DFT results

Task: estimate the GGA-PBEsol result for tetragonal SrCuO2 (ε_[100] = +0.75%, uniaxial).
Answer: density of states within about 0.2 eV of the Fermi energy 0.177 states/eV per atom, average Fermi velocity 6.785 10⁵ m/s, ΔE vs. the undeformed cell 0.466 meV atom⁻¹ and uniaxial stress (+ tensile, − compressive) 1.523 GPa

Q: What does r²SCAN give for tetragonal TaNi2Al (No. 123)?
A: The density of states within about 0.2 eV of the Fermi energy is 0.681 states/eV per atom.

Q: What does LDA (VWN) give for orthorhombic BaMgAg2Au (No. 44)?
A: The density of states within about 0.2 eV of the Fermi energy is 0.432 states/eV per atom.

Q: What does HSE give for hexagonal CuTaSn (No. 194)?
A: The density of states within about 0.2 eV of the Fermi energy is 0.608 states/eV per atom.